* Ba5Ge2Bi (I4/mcm): r²SCAN formation enthalpy -0.83 eV per atom
* BaB2S3O13 (Pnma), at 300 K: r²SCAN median τ of heat-carrying phonons along the direction of lowest κ 5.1 ps
* HfIr6Ga5 (Immm): r²SCAN principal EFG component V_zz at the Hf site -5.55 ×10²¹ V/m², absolute value of the nuclear quadrupole coupling constant of hafnium 452 MHz, highest nuclear quadrupole resonance frequency of hafnium 94.6 MHz
* ScNi12 (I4/mmm): r2SCAN + spin-orbit coupling magnetocrystalline anisotropy constant 0.023 MJ/m³, magnetic anisotropy ΔE 0.0018 meV per magnetic atom
* LiPuNS (R-3m): r²SCAN atomic volume 16.2 Å³/atom
* K3Tb(PO4)2 (P2_1/m), at 300 K: r²SCAN percentage of the inverse lifetime of heat-carrying phonons due to four-phonon collisions 8, percentage contribution of tunneling to thermal conductivity 21
* Na2Pt(OH)6 (sodium hexahydroxyplatinate) (P-3), at 300 K: r2SCAN+rVV10 percentage of the inverse lifetime of heat-carrying phonons due to four-phonon collisions 11, percentage contribution of tunneling to thermal conductivity 8
* Al3Sc(111) bonded to YAlO3(010): r2SCAN+rVV10 with HSE06 band edges n-type barrier height 3.33 eV
* CrFe2B4 (Immm): r2SCAN + spin-orbit coupling magnetocrystalline anisotropy constant 0.084 MJ/m³, magnetic anisotropy ΔE 0.0097 meV per magnetic atom
* P4/nmm AgLaOS(001) on C2/m In2Si2O7(110): r2SCAN+rVV10 interface dipole Δ 0.18 eV
* BiAsSe3 (P2_1/m): HSE06 + spin-orbit coupling intrinsic thermopower at 300 K with a scattering rate proportional to the density of states -1022 μV K⁻¹
* Ca5PdAu2 (Pbam), 197Au Mössbauer spectrum: r²SCAN Au quadrupole splitting 0.65 mm/s, principal EFG component V_zz at the Au site 6.04 ×10²¹ V/m², quadrupole asymmetry parameter for gold 0.32
* Tl2CrSnBr6 (P-1): HSE06 magnitude of the largest Cr magnetic moment within atomic spheres 3.56 μB
* Ti6IrSe2 (P-62m), Mössbauer signal from 193Ir nuclei: r²SCAN Ir quadrupole splitting 5.67 mm/s, principal EFG component V_zz at the Ir site 36.8 ×10²¹ V/m², quadrupole asymmetry parameter for iridium 0.00
* CoGa2IrO8 (Cmmm), Mössbauer signal from 193Ir nuclei: r²SCAN Ir quadrupole splitting -5.66 mm/s, principal EFG component V_zz at the Ir site -36.0 ×10²¹ V/m², quadrupole asymmetry parameter for iridium 0.34
* Y2Fe2Rh2IrB4 (Fmmm): r2SCAN + spin-orbit coupling magnetocrystalline anisotropy constant 0.0071 MJ/m³, magnetic anisotropy ΔE 0.0031 meV per magnetic atom